[optB88-vdW//rev-vdW-DF2] HCOO adsorbed on Rh(111) precovered with 9.9 F per nm², 1.01 nm² cell (remark: the same calculation in rev-vdW-DF2 missed its lab check on clean surfaces): formation energy referenced to gas-phase H₂O, CH₄ and H₂ = 1.20 eV, change in adsorption energy relative to the clean surface (positive = weaker binding) = 0.21 eV
[r²SCAN on HSE06 geometries] wurtzite GaN (P6₃mc), Nb replacing Ga, charge 0, spin 1, about C3v symmetry, nucleus: N with 3 Ga at 1.93 Å and 1 Nb at 2.16 Å, 2.16 Å from the atom with the most spin: quadrupolar coupling constant CQ for nitrogen-14 = -1.03 MHz, N↑ − N↓ in the atom's Voronoi cell = 0.072 electrons
[rev-vdW-DF2] Al(acac)Cl2 adsorbed on Al/Cu-terminated η2-CuAl(001) (axes b < c < a), acac: acetylacetonate (remark: this method missed its lab check): adsorption energy, with more negative values meaning stronger binding = -2.38 eV, formation energy relative to Al(s), CH₄(g), H₂O(g), HCl(g) and H₂(g) = -1.28 eV
[DD-PBE0 on HSE06 geometries] baddeleyite (ZrO₂), Ag replacing Zr, charge 0, spin 1/2, about C1 symmetry, nucleus: O with 2 Zr at 2.08 to 2.12 Å and 1 O at 2.36 Å, with the most spin (remark: a lower, rearranged state exists): ¹⁷O A_iso = -40.1 MHz, axial component of the ¹⁷O hyperfine tensor, (A∥ − A_iso)/2 = -116 MHz, e²qQ/h for ¹⁷O = -12.9 MHz, N↑ − N↓ in the atom's Voronoi cell = 0.767 electrons
[r2SCAN] amorphous In-Ga-Zn-O (In:Ga:Zn = 1:4:1), O atom (bonded to 3 Ga; to 2 Ga and 1 Zn without the defect; 2.73 Å from the defect) at interstitial H (charge -1; as H on metal; nearest metals Ga at 1.8 Å, In at 1.9 Å, Ga at 2.2 Å, Ga at 3.2 Å and Ga at 3.3 Å) (remark: not checked against measurements; a learned potential made the glass; usually not the lowest form at this charge; includes a lasting rearrangement of the glass; without the cell's charged background, about 0.2 eV higher per unit of positive charge; with the core hole its sign may differ): ΔEB(O 1s, initial state) with respect to the pristine-film O average = -0.22 eV, O 1s BE shift (initial state only, same atom, defective minus pristine) = 0.15 eV
[DD-PBE0 on HSE06 geometries] theta-Al₂O₃, Mg replacing Al neighboring Si replacing Al, charge -1, spin 1/2, on the Al site with 4 O at a mean 1.77 Å and the Al site with 6 O at a mean 1.93 Å, about C1 symmetry, nucleus: Mg with 6 O at 2.00 to 2.13 Å, part of the defect, 3.36 Å from the atom with the most spin (remark: this charge is never the stable one; the isotropic part lacks core polarization): isotropic hyperfine constant a(²⁵Mg) = -0.05 MHz, ²⁵Mg axial hyperfine parameter b (A∥ = a + 2b) = -0.05 MHz
[r²SCAN with HSE06 band edges] B-Nb₂O₅ (C2/c), Ag replacing Nb, chemical potentials referenced to the elemental phases (remark: not checked against measurements): midgap formation energy = 11.81 eV, q minimizing the formation energy E_f(q) at EF = Eg/2 above the VBM = -2 e
[r2SCAN] amorphous indium-gallium oxide (1:2 In:Ga), O atom (bonded to 1 In and 2 Ga; 2.63 Å from the defect) (the lower in coupling of 2 such) at an O vacancy holding two H (charge 0; as two H on metals; the missing O was bonded to 3 Ga; nearest metals Ga at 1.9 Å, Ga at 2.3 Å, Ga at 2.4 Å, Ga at 2.9 Å and Ga at 3.0 Å) (remark: such values missed their lab check; a learned potential made the glass): oxygen-17 quadrupolar coupling C_Q = 3.93 MHz, EFG tensor asymmetry = 0.61
[HISS] F on O's site in amorphous In-Ga-Zn oxide (In:Ga:Zn = 2:3:1), at an O site originally bonded to Ga at 1.94 Å, Ga at 2.06 Å, In at 2.23 Å, In at 2.37 Å (remark: a learned potential made the glass; not checked against measurements; one site in one model): Fermi level, counted upwards from the conduction band minimum, at which the ion takes two electrons and parts into a neutral O vacancy and a distant ion (charge +1) = 0.62 eV
[r²SCAN with HSE06 band edges] YAl₃N₄ (Cm), Pt replacing Y, chemically ordered alloy (remark: such peaks were too low in GaN): photoluminescence peak energy for radiative recombination of a conduction-band electron with the defect in charge state +1 = 1.42 eV
[RPBE] ZnO (P6₃mc), wurtzite phase, strained uniaxially along the (0001) normal, zero transverse strain: true tensile stress at 1.2% strain = 2.21 GPa, true tensile stress at 3% strain = 5.47 GPa, true tensile stress at 6% strain = 10.5 GPa, true tensile stress at 9% strain = 14.5 GPa, true tensile stress at 10.5% strain = 15.7 GPa, true tensile stress at 11.1% strain = 15.7 GPa
[HSE06-D3(BJ)//r²SCAN+rVV10] 2×1-reconstructed diamond(001) surface, otherwise fully H-terminated, reaction NH2* → NH* + H* (decomposition of an adsorbed fragment; the group's H moves to a surface C atom that is bonded to its site) at the two atoms of one dimer (C-NH2 and bare C), surface cell area 1.01 nm² (remark: r2SCAN+rVV10 missed its lab check on barriers): activation energy from the start of the reaction path = 1.60 eV, Ea,rev = 1.84 eV
[PBEsol] NiAl₃ (Pnma), orthorhombic Fe3C-type, setting with c < a < b: cell parameter a = 6.574 Å, unit-cell edge length b = 7.325 Å, lattice parameter c = 4.777 Å; vs observed: a = 6.61 Å (ε, oP16, on the paper's own axes)
[r2SCAN] amorphous In-Ga-Zn-O (In:Ga:Zn = 3:2:1), O atom (bonded to 2 In and 2 Ga; 3.08 Å from the defect) at an O vacancy holding one H (charge +1; as H on metal; the missing O was bonded to 1 In, 1 Ga and 1 Zn; nearest metals Ga at 1.8 Å, Zn at 1.9 Å, In at 2.3 Å, Ga at 3.2 Å and Ga at 3.5 Å) (remark: not checked against measurements; a learned potential made the glass; without the cell's charged background, about 0.2 eV higher per unit of positive charge; with the core hole its sign may differ): ΔEB(O 1s, initial state) with respect to the pristine-film O average = 0.56 eV, O 1s BE shift (initial state only, same atom, defective minus pristine) = 0.19 eV
[PBEsol] α-cristobalite SiO₂(101) slab bearing 4.9 single silanols (≡Si-OH) per square nanometer of surface, band of the O-H stretch of hydrogen-bonded OH2 bonded to Mg (one mode per cell) at the reacting site before the step Mg-O-H* + Hf(NMe2)4 → Mg-O-Hf(NMe2)3* + HNMe2 (earlier: MgCp2 binds at O-H and loses Cp as CpH, then H2O replaces the grafted group's Cp with OH, releasing CpH), 1.6 nm² supercell (remark: other bonds also changed, which the equation doesn't show): average bond length for the stretching mode = 1.016 Å
[rev-vdW-DF2] dissociation of Al(N(CH₃)₂)Cl₂* into AlCl₂* and N(CH₃)₂* on Al-terminated Ni₂Al₃(101̄1): aluminum-nitrogen distance in the activated complex (bond being broken) = 3.34 Å, magnitude of the imaginary frequency at the transition state in the rigid-slab approximation = 93 1/cm, net Bader charge on the adsorbate in the activated complex = -1.56 e, change in forward activation energy on including zero-point energy = -0.07 eV
[transition-state theory on HSE06-D3(BJ)//r²SCAN+rVV10 with a ωB97M-V cluster correction] β-phase Si₃N₄ (101̄0) surface functionalized with NH₂ at 4.5 groups/nm² and NH at 4.5 groups/nm², etch step (*N)3Si(NH2) + HF(g) + NH3(g) → (*N)3SiF + NH3(g) + NH3(g) (HF replacing NH2, with NH3 as the proton's relay), 1.32 nm² supercell (remark: r2SCAN+rVV10 missed its lab check on barriers): decadic logarithm of the barrier-crossing rate constant in s⁻¹ from the adsorbed state at 25 °C = 0.7, decadic logarithm of the barrier-crossing rate constant in s⁻¹ from the adsorbed state at 250 °C = 6.5, decadic logarithm of the barrier-crossing rate constant in s⁻¹ from the adsorbed state at 600 °C = 9.7
[r²SCAN+rVV10 on rev-vdW-DF2 geometries] pristine W(110), ordered monolayer of the carboxylic acid C12H22O2 (R-COOH → RCOO* + ½ H2, R = undec-10-enyl), coverage 4.72 molecules nm⁻², 1 per surface cell (remark: not checked against measurements): bare-substrate work function = 5.02 eV
[ωB97X-D3(BJ)] protolytic elimination of HF from SiF₄ + PH₃ to form PH₂SiF₃ in the gas phase: S(products) − S(reactants) at 298 K and 1 bar = 17.7 J/(mol K), change in zero-point energy on reaction = 0.3 kJ mol⁻¹
[r2SCAN] amorphous gallium-zinc oxide (1:1 Ga:Zn), O atom (bonded to 2 Ga and 1 Zn; 3.56 Å from the defect) at an O vacancy (charge +2; the missing O was bonded to 4 Zn; nearest metals Zn at 2.3 Å, Zn at 2.5 Å, Zn at 2.7 Å, Zn at 2.7 Å and Ga at 3.3 Å) (remark: not checked against measurements; a learned potential made the glass; without the cell's charged background, about 0.2 eV higher per unit of positive charge; with the core hole its sign may differ): ΔEB(O 1s, initial state) with respect to the pristine-film O average = 0.48 eV, O 1s BE shift (initial state only, same atom, defective minus pristine) = -0.03 eV
[r2SCAN] amorphous indium-gallium oxide (2:1 In:Ga), In atom (bonded to 7 O at 2.17 to 2.39 Å), no defects, quench #5 (remark: such values missed their lab check, which had only other elements; a learned potential made the glass): quadrupole coupling constant C_Q of ¹¹⁵In = 136 MHz, EFG tensor asymmetry = 0.51
[RPBE on rescaled r²SCAN geometries] RhSi (Pnma), Br interstitial defect, host Si forced off its site and replaced there by Br, exposed to 1 bar Br₂ gas, compound formation suppressed (remark: not checked against measurements; the lowest interstitial has a host atom off its site, which may take a high barrier to reach; the small cell strains the interstitial, raising its energy): log₁₀ ceq (dissolved Br atoms per host atom, T = 100 °C) = -82.6, log₁₀ ceq (dissolved Br atoms per host atom, T = 400 °C) = -47.8, log₁₀ ceq (dissolved Br atoms per host atom, T = 800 °C) = -31.6
[PBEsol ΔSCF on r²SCAN+rVV10 geometries] clean, distorted cubic TaN(100) surface, surface N atom (bonded to 4 Ta, and to Ga of the adsorbate; 0.2 Å above the adsorbate-free surface's top heavy atom) beside intact adsorbed GaEt3, surface coverage 0.65 nm⁻² (remark: its lab check passed, but had no case like this; the thin slab distorts; the surface is metastable, as it has a lower form; the slab is probably too thin, so it may be 0.4 eV off): BE(N 1s) relative to the Fermi edge with single-line experimental calibration = 398.01 eV, N 1s core-level shift with respect to the substrate line = -0.63 eV
[rev-vdW-DF2] SiBrCH₃ on (010)-oriented ScSi with a mixed Sc/Si terminating layer (crystal axes chosen so that c < a < b) (remark: some starts fell apart, so it may be short-lived): net QTAIM charge on the adsorbate = -0.66 e, adsorbate-induced work function change, one adsorbate per 1.16 nm² = 0.80 eV, top harmonic vibrational frequency of the adsorbed species = 2978 1/cm
[DLPNO-CCSD(T)/CBS//B3LYP-D4 plus ωB97M-V/SMD solvation] silicon nitride wet-etch step in which two HF molecules cleave the Si-N bond of the model cluster Si(OH)₂F-NHSiH₃ in water, 3 more waters included explicitly, 1 mol dm⁻³ etchant with its components already associated, proceeds associatively (remark: this method missed its lab check; ωB97M-V's Si-N barriers are far below those from measured etch rates): Gibbs free energy barrier at 25 °C (largest rise from the reactants or any preceding minimum) = 45.6 kJ mol⁻¹, log₁₀(k_TST/s⁻¹) per bond (25 °C, [preassociated etchant] = 1 M) = 4.8
[LAK ΔSCF on r²SCAN geometries] non-crystalline InGaZnO₄ formed by cooling at 3 kelvin per picosecond, metal atom (of those within 4 Å) whose 1s level changes most at an O vacancy (charge +2) (remark: not checked against measurements; a learned potential made the glass; without the cell's charged background, about 0.2 eV higher per unit of positive charge; some sites include a lasting rearrangement of the glass): In 3d ⟨ΔEb⟩ over 15 In sites (zero at the mean In binding energy of the film without defects) = 0.32 eV, min. ΔBE(In 3d) (15 In sites, vs. mean In BE of the defect-free film) = -0.01 eV, In 3d chemical shift with respect to the average In 3d binding energy in the defect-free film, highest of 15 sites where that atom is indium = 0.96 eV, mean In 3d core-level binding-energy shift over the 5 sites bonded to 4 O (relative to the In mean in the defect-free film) = 0.41 eV, mean In 3d core-level binding-energy shift over the 7 sites bonded to 5 O (relative to the In mean in the defect-free film) = 0.27 eV, mean In 3d core-level binding-energy shift over the 3 sites bonded to 6 O (relative to the In mean in the defect-free film) = 0.24 eV
[rev-vdW-DF2] CH3CH(CH)NCHCNC(CH3)CH3 adsorbed on Co/Si-terminated CoSi2(110) (remark: this method missed its lab check): formation energy referenced to gas-phase CH₄, NH₃ and H₂ = 7.17 eV
[PBEsol] a-HfO₂ (6.7 OH/nm²), band of the Hf-O stretch of O bonded to Hf and Mo (mixed with the Mo-O stretch of OH bonded to Hf and Mo; Hf-O stretch of OH bonded to Hf and Mo; the higher in wavenumber of 2 such; one mode per cell) at the reacting site after the step O-H* + MoO2Cl2 → O-MoO2Cl* + HCl, 1.2 nm² supercell (remark: such values missed their lab check in r2SCAN+rVV10; one small patch, and a learned potential made the glass; the product may have lower forms): harmonic vibrational wavenumber ν̃ = 591 1/cm
[r²SCAN+rVV10 on r²SCAN geometries] BeTe (F-43m), cleavage on the (111) plane, cut between atomic planes 2.45 Å apart, with Be outermost on one side and Te on the other (remark: not checked against measurements): rigid-block cohesive strength estimated at the separation of maximum traction in r2SCAN = 13.7 GPa
[r2SCAN] amorphous gallium-zinc oxide (1:5 Ga:Zn), Zn atom (bonded to 4 O; 3.08 Å from the defect) at interstitial H (charge -1; as a hydroxyl; nearest metals Zn at 2.4 Å, Zn at 2.5 Å, Zn at 2.5 Å, Zn at 2.8 Å and Zn at 3.1 Å) (remark: not checked against measurements; a learned potential made the glass; it may ionize in a larger cell; metals trap two of the electrons, and in HSE06 such forms are almost never as stable as charge +1; without the cell's charged background, about 0.2 eV higher per unit of positive charge; with the core hole its sign may differ): ΔEB(Zn 1s, initial state) with respect to the pristine-film Zn average = -0.31 eV, Zn 1s BE shift (initial state only, same atom, defective minus pristine) = -0.13 eV
[HSE06] Si dangling bond (backed by two C and one N) with added NH2 near the interface of nitrided SiO2 on 4H-SiC(11-20), distance 0.7 Å from interface 1 into 4H-SiC (remark: one site in one model; its depth differs with its charge): spin-only total magnetic moment of the supercell, charge state 0 = 0.00 μ_B
[LC-ωPBE-D3(BJ)/SMD//B3LYP-D4] the aqueous cleavage of the Si-Si bond of Si(OH)-Si at a corner of a ten-atom cage cut from silicon and capped with H, as on a (111) face (a cluster model of silicon) by HF2⁻ with NH4⁺, 3 further explicit waters, etchant at 1 mol/L, its parts already together, associative path (remark: this method missed its lab check): G(reactant complex) − G(separated reactants) at 25 °C = 15.0 kJ mol⁻¹, first transition-state free energy referenced to the reactants at infinite separation (silicon–fluorine bond formation, 25 °C) = 60.6 kJ mol⁻¹, relative free energy ΔG of the adduct IM1 at 25 °C (separated reactants taken as zero) = 53.5 kJ mol⁻¹, relative Gibbs energy ΔG of INT2 (bond cleaved, incoming group bound to the central atom, 25 °C, separated reactants as zero) = 75.1 kJ mol⁻¹, Gibbs energy ΔG of transition state 3 (involving 2 hydrogen transfers) at 25 °C referenced to the reactants at infinite separation = 95.0 kJ mol⁻¹, Gibbs free energy change from the separated reactants to the product complex at 25 °C = -50.8 kJ mol⁻¹